We ran r2SCAN on the GaInSc4N2(11-20) surface (space group P-6m2, hexagonal) (4.8 Å film) and found that its workfunction is 3.21 eV.
When a substitutional indium impurity at the calcium site (In_Ca) in RhAgCaH6 (space group F-43m, cubic) (1 in 8) is calculated with r2SCAN, the substitution energy E_sub is 4.56 eV.
We ran MACE-MPA-0 (machine-learned potential) on CuSr2AsO (space group P2_1/m, monoclinic) and found that its atomic volume is 21.6 A^3/atom.
We ran r²SCAN+rVV10 on an isolated sheet of ordered In0.75Ga0.25Se (space group Cm, monoclinic) (2 layers) (remark: doubtful) and found that its electron affinity (EA) is 4.29 eV.
We ran vdW-DF2 on a (110)-cut slab of InLaMgSr (about 14 Å thick, with Cd for the outermost In) and found that its DOS within ~0.2 eV of EF is 1.019 states/eV per atom.
We ran r2SCAN on a substitutional yttrium impurity at the strontium site (Y_Sr) in Al2Mg6Sr (space group P4/mmm, tetragonal) (1 in 4) and found that its a is 4.553 Å, its c-axis lattice parameter is 10.37 Å, its average nearest-neighbor distance at the 16-coordinate dopant site is 3.568 Å and its lattice volume change on a per-atom basis is -1.921 %.
When a sheet of HfPbS2Te2 is calculated with r2SCAN, the workfunction is 5.95 eV.
When the (100) surface of Hf4Se (space group I-42d) (4.1 Å film) is calculated with HSE06, the workfunction is 3.08 eV.